First-principles data

| Crystal | Space group | Method | Result | expt. |
|---|---|---|---|---|
| Bi2S3 | C2/c | r2SCAN+rVV10 | density 6.64 g/cm³; cohesive energy 3.23 eV/atom | Bi2S3 (Pnma): cohesive energy 1393.7 kJ/mol (298.15 K, enthalpy of atomisation at 298 K); Bi2S3 (bismuthinite, stibnite type, Pnma): density 6.8081 g/cm³ (299 K, X-ray diffraction) |
| BaCa(CO3)2 | R-3c | r2SCAN | net moment 0.0 μB/atom | - |
| Ga2Al4O9 | C2/m | r2SCAN | volume 10 Å³/atom | - |
| Li5V3Te7O30 | P1 | r2SCAN | energy of formation -1.6 eV/atom | - |
| Li3CuTiS4 | P63mc | r2SCAN+D4 | net moment 0.0 μB/atom | - |
| CuSbF6 | R-3 | HSE06 | calculated band gap 0.8 eV | - |
| CaNi4Mn3O12 | Im-3 | r2SCAN | calculated band gap 0.0 eV | - |
| Cd3ZnS4 | P-4m2 | r2SCAN | density 4.63 g/cm³; energy above competing phases 16 meV/atom; cohesive energy 2.90 eV/atom | - |